{"formula": "Ba2AgAu4Sb3", "sg": "P-4m2", "xc": "MACE-MPA-0 (machine-learned potential)", "ΔHf [eV per atom]": -0.58}
{"formula": "La2PtSb2", "sg": "P6_3/mmc", "xc": "HSE06", "remark": "doubtful: it includes the strain energy of another functional's geometry", "ΔHf [eV per atom]": -1.47}
{"formula": "Hf3Co2Ni3", "sg": "P-62m", "xc": "MS-B86bl", "ΔHf [eV per atom]": -0.37}
{"formula": "Mn2MoS4Se2", "sg": "P3m1", "xc": "r2SCAN+rVV10", "remark": "doubtful", "ΔHf [eV per atom]": -0.66}
{"formula": "CdSnBi2", "sg": "P4/mmm", "xc": "PBEsol", "ΔHf [eV per atom]": 0.08}
{"formula": "RbCrSe2O8", "sg": "P-3", "xc": "HSE06", "ΔHf [eV per atom]": -1.27}
{"formula": "Fe2ZnSn4", "sg": "R-3m", "xc": "PET-OMat-S (machine-learned potential)", "remark": "not the ground state", "ΔHf [eV per atom]": 0.11}
{"formula": "ZnAsP", "sg": "P3m1", "xc": "MACE-MPA-0 (machine-learned potential)", "ΔHf [eV per atom]": 0.13}
{"formula": "Sc4FeCo", "sg": "P4/mmm", "xc": "BEEF-vdW", "ΔHf [eV per atom]": -0.19}
{"formula": "ZrMn6GaGe5", "sg": "P-6m2", "xc": "HSE06", "remark": "doubtful", "ΔHf [eV per atom]": -0.15}
{"formula": "Na3LiAl4C4", "sg": "P-6m2", "xc": "PBEsol", "ΔHf [eV per atom]": 0.24}
{"formula": "Ag3HfH7", "sg": "Fmm2", "xc": "r2SCAN", "remark": "doubtful: it includes the strain energy of another functional's geometry", "ΔHf [eV per atom]": 0.10}
{"formula": "BaSnO2", "sg": "Pmmn", "xc": "r2SCAN+rVV10", "ΔHf [eV per atom]": -2.17}
{"formula": "TaRhNi2", "sg": "P4/mmm", "xc": "RPA@PBEsol", "remark": "doubtful: it includes the strain energy of another functional's geometry", "ΔHf [eV per atom]": -0.44}
{"formula": "MoPt3Te8", "sg": "C2/m", "xc": "LDA", "remark": "doubtful: it includes the strain energy of another functional's geometry", "ΔHf [eV per atom]": -0.17}
{"formula": "Ca4Zn2As2BiSb", "sg": "Cm", "xc": "PET-OMAD-S+D3(BJ) (machine-learned potential)", "ΔHf [eV per atom]": -0.88}
{"formula": "CrPdNi2", "sg": "F222", "xc": "MACE-MPA-0 (machine-learned potential)", "ΔHf [eV per atom]": 0.03}
{"formula": "Ta2MoAl7Co", "sg": "Cm", "xc": "r2SCAN+rVV10", "ΔHf [eV per atom]": -0.24}
{"formula": "SrZrTi2O7", "sg": "C2", "xc": "revTPSS", "ΔHf [eV per atom]": -3.10}
{"formula": "CaAuAs", "sg": "P4/nmm", "xc": "r2SCAN+D3(BJ)", "remark": "doubtful: it includes the strain energy of another functional's geometry", "ΔHf [eV per atom]": -0.82}
{"formula": "ScSiSe3", "sg": "P-31m", "xc": "LDA", "ΔHf [eV per atom]": -1.04}
{"formula": "TaFeB2", "sg": "Pnma", "xc": "PBEsol", "ΔHf [eV per atom]": -0.66}
{"formula": "Sc4PtNi2In", "sg": "R-3m", "xc": "r2SCAN", "ΔHf [eV per atom]": -0.68}
{"formula": "MgZnHg4Te6", "sg": "Cm", "xc": "WC", "remark": "doubtful: it includes the strain energy of another functional's geometry", "ΔHf [eV per atom]": -0.26}
{"formula": "Mn8N", "sg": "Fm-3m", "xc": "MACE-MPA-0 (machine-learned potential)", "ΔHf [eV per atom]": -0.13}
{"formula": "TlAuS2", "sg": "Cmcm", "xc": "rSCAN", "remark": "doubtful: it includes the strain energy of another functional's geometry", "ΔHf [eV per atom]": -0.20}
{"formula": "Ba2GaNbO6", "sg": "P4/mmm", "xc": "r2SCAN", "ΔHf [eV per atom]": -2.90}
{"formula": "LaV2B2", "sg": "I4/mmm", "xc": "LDA", "ΔHf [eV per atom]": -0.11}
{"formula": "Ti5MoSi2", "sg": "P-4m2", "xc": "r2SCAN", "remark": "doubtful: it includes the strain energy of another functional's geometry", "ΔHf [eV per atom]": -0.46}
{"formula": "Mg6Ag2Ga", "sg": "P-3m1", "xc": "PET-MAD-S 1.6 (machine-learned potential)", "ΔHf [eV per atom]": -0.10}
{"formula": "ScTlTe2O8", "sg": "P-3m1", "xc": "MACE-MPA-0 (machine-learned potential)", "ΔHf [eV per atom]": -1.53}
{"formula": "La3YAu4Ge4", "sg": "C2/m", "xc": "HSE06", "ΔHf [eV per atom]": -0.94}